First-principles data

G0W0@ωB97X-D3(BJ)//ωB97X-D3(BJ) run on gaseous AlCl2(NiPr2), name: dichloro(diisopropylamido)aluminium (remark: not checked against measurements) finished: ionisation energy of occupied level 20, counted from the highest, degenerate levels grouped = 23.4 eV, ionisation energy of occupied level 21, counted from the highest, degenerate levels grouped = 24.8 eV, ionisation energy of occupied level 22, counted from the highest, degenerate levels grouped = 25.0 eV, ionisation energy of occupied level 23, counted from the highest, degenerate levels grouped = 25.1 eV, ionisation energy of occupied level 24, counted from the highest, degenerate levels grouped = 27.8 eV
G0W0@ωB97X-D3(BJ)//ωB97X-D3(BJ) run on gaseous InCl2(NEt2), name: dichloro(diethylamido)indium (remark: not checked against measurements) finished: ionisation energy of occupied level 20, counted from the highest, degenerate levels grouped = 25.5 eV, ionisation energy of occupied level 21, counted from the highest, degenerate levels grouped = 25.8 eV, ionisation energy of occupied level 22, counted from the highest, degenerate levels grouped = 25.9 eV, ionisation energy of occupied level 23, counted from the highest, degenerate levels grouped = 28.0 eV
G0W0@ωB97X-D3(BJ)//ωB97X-D3(BJ) run on gaseous GaCl2(iPr-amd), name: dichloro(N,N'-diisopropylacetamidinato)gallium (remark: not checked against measurements) finished: ionisation energy of occupied level 20, counted from the highest, degenerate levels grouped = 20.7 eV, ionisation energy of occupied level 21, counted from the highest, degenerate levels grouped = 22.7 eV, ionisation energy of occupied level 22, counted from the highest, degenerate levels grouped = 23.6 eV, ionisation energy of occupied level 23, counted from the highest, degenerate levels grouped = 24.0 eV, ionisation energy of occupied level 24, counted from the highest, degenerate levels grouped = 24.2 eV, ionisation energy of occupied level 25, counted from the highest, degenerate levels grouped = 25.9 eV